At the r²SCAN level, USn3 (space group P4/mmm) (remark: doubtful) shows a highest Γ-point phonon frequency of the simulation cell of 139.1 cm⁻¹. At the MACE-MPA-0+D3(BJ) (machine-learned potential) level, SnSiO4 (space group P312) (P312 order with 88% unlike pairs) shows a highest Γ-point phonon frequency of the simulation cell of 1146 cm⁻¹ and a ΔE relative to the P63 configuration of -3.290 meV/atom. According to PET-OMAD-S (machine-learned potential), ZrTi2Pd5 (space group I4/mmm) has a highest Γ-point phonon frequency of the simulation cell of 232.4 cm⁻¹ and a ΔE relative to the Imm2 configuration of 10.41 meV/atom. According to PET-OMAD-S (machine-learned potential), Ge2SnS3 (space group Pmmn) has a highest Γ-point phonon frequency of the simulation cell of 225.2 cm⁻¹. At the PET-OMat-S (machine-learned potential) level, Pb3SnSeTe2S (space group Fmm2) shows a highest Γ-point phonon frequency of the simulation cell of 178.0 cm⁻¹. According to PET-OMat-S (machine-learned potential), CsYMnCl6 (space group P-31m) has a highest Γ-point phonon frequency of the simulation cell of 292.3 cm⁻¹ and a ΔE relative to the P312 configuration of 72.93 meV/atom. According to PET-MAD-S 1.6 (machine-learned potential), AgInSe2 (space group Imma) has a highest Γ-point phonon frequency of the simulation cell of 183.4 cm⁻¹ and a ΔE relative to the R-3m configuration of 50.16 meV/atom. According to r²SCAN, LuSbO3 (space group R3m) has a highest Γ-point phonon frequency of the simulation cell of 722.5 cm⁻¹. According to PET-MAD-S 1.6 (machine-learned potential), AgYPo2 (space group Imma) has a highest Γ-point phonon frequency of the simulation cell of 145.1 cm⁻¹ and a ΔE relative to the R-3m configuration of 32.62 meV/atom. At the r²SCAN+D3(BJ) level, P (space group Pa-3) shows a highest Γ-point phonon frequency of the simulation cell of 793.8 cm⁻¹. At the PET-MAD-S 1.6 (machine-learned potential) level, Ga2TeSe (space group Ima2) shows a highest Γ-point phonon frequency of the simulation cell of 261.9 cm⁻¹. At the SevenNet-l3i5 (machine-learned potential) level, Hf2TiVO8 (space group Pmmm) shows a highest Γ-point phonon frequency of the simulation cell of 804.7 cm⁻¹ and a ΔE relative to the Imm2 configuration of 13.91 meV/atom.